Simulation summary

Compound; Symmetry; Theory; Harmonic mean of the directional hole effective masses [mₑ]
monoclinic Y₃LaO₆; #8; LDA; 0.991